With RPBE-D3//r²SCAN+rVV10, we obtain for GaEt3 adsorbed on a free monolayer of WSe2 (not dissociated, surface concentration 0.66E14 cm-2) (remark: not checked against measurements) an Ead (negative values indicate attraction to the surface) of -0.86 eV.
With HSE06 (partly with r²SCAN force constants) + T-matrix and Boltzmann transport, we obtain for C on Hf's site in monoclinic HfO2 (P21/c) (charge -4, C relaxed off the site, like an interstitial beside a vacancy, no free-carrier scattering, 1e20 defects/cm³) (remark: the same calculation in r2SCAN missed its lab check on dopants that give free carriers; the defect's scattering is probably a little low; the host's anharmonic force constants fit less well than usual) an average phonon-defect relaxation rate 1/τ at 1.5 THz, force-constant change only of 48 ns⁻¹, an average phonon-defect relaxation rate 1/τ at 2 THz, force-constant change only of 170 ns⁻¹, an average phonon-defect relaxation rate 1/τ at 3 THz, force-constant change only of 150 ns⁻¹, an average phonon-defect relaxation rate 1/τ at 4 THz, force-constant change only of 150 ns⁻¹, an average phonon-defect relaxation rate 1/τ at 6 THz, force-constant change only of 160 ns⁻¹ and an average phonon-defect relaxation rate 1/τ at 8 THz, force-constant change only of 180 ns⁻¹.
With r²SCAN+SOC + Boltzmann transport with a constant mean free path, we obtain for YAlSi (Cmcm) (structure optimized with r2SCAN, axes chosen so that b > c > a) (remark: the same calculation in r2SCAN missed its lab check; the mean Hall coefficient's sign depends on the scattering that is assumed; so anisotropic that a polycrystal's value can lie far from the mean) an ordinary Hall coefficient for B ∥ a and ωcτ ≪ 1 at 295 K (RH < 0 for electrons) of -0.788 ×10⁻¹⁰ m³/C, an ordinary RH (B ∥ b, B → 0, 295 K) of -0.195 ×10⁻¹⁰ m³/C, a 295 K low-field ordinary Hall coefficient (B along c, electrons negative, holes positive) of 5.61 ×10⁻¹⁰ m³/C and a 295 K ordinary Hall coeff. (low field, avg. over directions, − for electrons, + for holes) of 1.54 ×10⁻¹⁰ m³/C.
With DFT-r2SCAN, we obtain for a vacancy–aluminum defect pair (V_O–Al_Si) in low quartz (SiO2) (lowest-energy configuration for each charge state) (remark: not checked against measurements) a lowest principal value of the force dipole tensor at defect charge q = +1, Fermi level at the top of the valence band (positive when it dilates the crystal) of -4.3 eV, a second-largest principal value of the elastic dipole tensor Pij at q = +1 with the Fermi level at the valence band edge (positive sign for expansion) of 1.7 eV and a most positive principal value of the elastic dipole tensor for charge state +1, Fermi level pinned at the VBM (positive for an expansive defect) of 6.3 eV.
Calculations on the gas-phase dissociation ZrCl3(OAc) → ZrCl3 + OAc with PBE0-D3(BJ)//ωB97X-D3(BJ) (remark: not checked against measurements) yield a ΔE_diss(0 K) of 5.10 eV.
With r²SCAN with a full core hole, we obtain for an O atom (neighbours Zn at 1.95 Å (which has 4 O), Zn at 2.00 Å (4 O), Zn at 2.03 Å (4 O), Zn at 2.10 Å (4 O)) in amorphous ternary oxide containing indium and zinc in a mole ratio of 1 to 3 (sample 4, generated by quenching, no defect introduced, smeared by 1 eV, energy axis anchored to the peak position measured for ZnO) (remark: such values missed their lab check; a learned potential made the glass) an O K-edge XANES onset energy at σ = 0.25 Mb of 531.95 eV, an O K-edge XAS intensity-weighted average energy (IWAE, 528–548 eV) of 538.39 eV, an E_peak (O K-edge XAS, peak 1 of 2) of 534.2 eV and an O K-edge absorption peak energy (2nd of 2 peaks) of 538.3 eV.
Calculations on the surface reaction CCHCHCHC(ads) → CCHCHCC(ads) + H(ads) on Al/Ni-terminated NiAl(110) initially covered with 8.5 O adatoms per nm² (slab area 0.94 × 10⁻¹⁴ cm² per cell) with rev-vdW-DF2 (remark: this method missed its lab check on clean surfaces' barriers; the layer rearranges into a higher form than its reference, and a lower one may exist; the surface itself rearranges) yield an activation energy (Ea) relative to the adsorbed reactant state of 2.50 eV and a reverse barrier height, Eb,rev, from products at infinite separation on the surface of 1.15 eV.
With LAK on r²SCAN geometries, we obtain for an O atom (bonded to 2 In and 1 Zn; to 2 In and 2 Zn without the defect; 2.41 Å from the defect) at an O vacancy holding two H (charge 0; as two H on metals; the missing O was bonded to 1 In and 3 Zn; nearest metals Zn at 1.8 Å, In at 2.1 Å, Zn at 2.1 Å, Zn at 2.6 Å and Zn at 3.5 Å) in amorphous In-Ga-Zn oxide (In:Ga:Zn = 1:1:2) (remark: such values missed their lab check; a learned potential made the glass) a ¹⁷O quadrupolar coupling constant C_Q of 3.69 MHz.
With DFT-r2SCAN, we obtain for the 12 non-hydroxyl O atoms (those within 4 Å of the defect) at interstitial H (charge +1; as a hydroxyl; nearest metals In at 2.6 Å, Ga at 2.6 Å, In at 2.6 Å, Ga at 2.6 Å and In at 2.9 Å) in a-InGaZnO (In:Ga:Zn = 2:1:1) (remark: not checked against measurements; a learned potential made the glass; includes a lasting rearrangement of the glass; without the cell's charged background, about 0.2 eV higher per unit of positive charge) a site-averaged initial-state O 1s CLBE shift relative to the same sites without the defect of -0.03 eV.
Calculations on an O atom (bonded to 1 In, 1 Ga and 1 Zn at 1.83 to 2.19 Å) in InGaZnO4 in a low-density amorphous state at 5.24 g/cm³ (non-defective cell, melt-quench realization 7) with r²SCAN with semicore states (remark: such values missed their lab check; a learned potential made the glass) yield a ¹⁷O quadrupolar coupling constant C_Q of 5.33 MHz.
Calculations on the band of the Ge-H stretch of GeH bonded to three Ge (2 modes per cell) at the reacting site before the step GeH3* → GeH* + H2(g) (at two bonded surface atoms (Ge-GeH3 and Ge-H)) on otherwise H-passivated (110) surface of Ge (computational cell 1.4 nm² in area) with r²SCAN+rVV10 yield a harmonic vibrational frequency (intensity-weighted average) of 2044 cm^-1, an anharmonicity-corrected wavenumber (Morse model) of 1963 cm^-1 and a harmonic wavenumber after deuteration (H → D) of 1455 cm^-1.
Calculations on the (001) surface plane of TaAl3 (I4/mmm) (D022 structure, 17.0 Å slab, relaxed in the 1×1 cell, cut between atomic planes 2.12 Å apart, with Al outermost on one side and Ta and Al on the other, on the side cut with Ta and Al outermost, for the outermost Al atom) with DFT-r2SCAN yield an outward displacement from the ideal bulk position of 0.27 angstrom, an in-plane shift Δr∥ from the bulk lattice site of 0.00 angstrom, a Bader effective charge Q of 0.37 e and a nearest Al–Ta separation of 2.73 angstrom.
Calculations on an O atom (of a hydroxyl; neighbours Ga at 1.88 Å (which has 5 O), Ga at 1.95 Å (6 O); H at 1.004 Å; 1.0 Å from the defect) at interstitial H (charge -1; as a hydroxyl; nearest metals Ga at 2.3 Å, Ga at 2.4 Å, In at 2.6 Å, Ga at 2.8 Å and Ga at 3.0 Å) in amorphous ternary oxide containing indium and gallium in a mole ratio of 1 to 5 with DFT-r2SCAN (remark: not checked against measurements; a learned potential made the glass; metals trap two of the electrons, and in HSE06 such forms are almost never as stable as charge +1; without the cell's charged background, about 0.2 eV higher per unit of positive charge; with the core hole its sign may differ) yield an initial-state O 1s binding energy relative to the average for oxygen in the defect-free film of 0.02 eV and an initial-state O 1s core-level shift (CLS) from the same atom's binding energy in the pristine structure of 0.09 eV.
Calculations on the step in which adsorbed RuO3(OH) and adsorbed H react to give adsorbed RuO3 and adsorbed H2O on Ru(10-15) with optB88-vdW//rev-vdW-DF2 (remark: this method puts whole depositions too far uphill) yield a ΔEr (each adsorbed species calculated separately) of 0.20 eV.
Calculations on (Ta_MoV_S) pair in suspended monolayer 2H-MoS2 with rev-vdW-DF2 yield a thermodynamically stable charge state with the Fermi level at mid-gap of -1 e.
With HSE06 ΔSCF on r²SCAN geometries, we obtain for germanium at the nitrogen position (Ge_N) in wurtzite GaN (charge -1, atom: Ge with 4 Ga at 2.21 to 2.22 Å, part of the defect) (remark: such values missed their lab check) a Ge 2p binding energy minus that of germanium substituting for gallium in charge state +1 of -4.79 eV.